First-principles data

DFT-HSE06 run on RbTiSe₂ (001) in No. 15, slab thickness = 5.5 Å finished: maximum local spin moment = 0.831 Bohr magnetons
MS1 run on RhPt₄Cu₇ in No. 164, Al_Pt defect (site 2 of 2), 25% Al-doped finished: electronic density of states near the Fermi level (within about 0.4 eV) = 0.568 states/eV per atom
DFT-r2SCAN run on Ca₂IrRhGa in No. 5 finished: volume per atom = 20.3 Å³ per atom
DFT-HSE06 run on CrPdP in P-62m, (10-10) surface, 5.5 Å film finished: calculated bandgap = 0.00 eV
DFT-r2SCAN run on SrCaAuAl (110) in No. 38, slab thickness = 6.2 Å finished: mean nearest-neighbour (NN) spacing = 2.833 Å, distance between the top and bottom atomic planes of the slab = 4.910 Å, min. internuclear distance = 2.503 Å
DFT-r2SCAN run on TiPd₄Al₃ (112̄0) in No. 166, slab thickness = 4.3 Å finished: surface formation energy = 1.46 J m-2
DFT-PBEsol run on thallium tin trichloride in No. 161, Sn_Tl[0] defect, 30-atom supercell finished: total spin magnetic moment of the cell = 1 Bohr magnetons, maximum local spin moment = 0.267 Bohr magnetons
HSEsol run on MnRh₃Ga₂ (112̄0) in No. 164, slab thickness = 4.2 Å finished: electronic density of states near the Fermi level (within about 0.2 eV) = 0.349 states/eV per atom, near-EF spin polarization = -15.87 %, maximum local spin moment = 4.281 Bohr magnetons
DFT-HSE06 run on chalcopyrite cadmium silicon arsenide, N_As defect, 1 in every 16 substituted finished: energy of substitution = 0.50 eV
DFT-HSE06 run on Au₆AgIn₂ (100) in No. 136, slab thickness = 17.8 Å (remark: doubtful: it includes the strain energy of another functional's geometry) finished: surface formation energy = 0.98 J m-2
DFT-PBEsol run on Fe2CoNi5 in Pbam finished: electronic density of states near the Fermi level (within about 0.4 eV) = 0.807 states/eV per atom, near-EF spin polarization = -51.42 %, maximum local spin moment = 2.797 Bohr magnetons
MACE-MPA-0 (machine-learned potential) run on Cu₂HgSiS₄ (100) in No. 121, slab thickness = 10.8 Å finished: surface formation energy = 0.42 J m-2
HISS run on HgZn3STe3 in Amm2 finished: calculated bandgap = 1.29 eV
DFT-HSE06 run on AlPSiS, two-dimensional structure (remark: doubtful) finished: conduction band minimum below the vacuum level = 4.16 eV
DFT-HSE06 run on Mn₄GaC₂As in No. 187 finished: magnetic moment = 1.30 Bohr magnetons per atom
OFR2 run on ScCu₅ in No. 216, Mg_Sc defect, 25% Mg-doped finished: electronic density of states near the Fermi level (within about 0.4 eV) = 0.491 states/eV per atom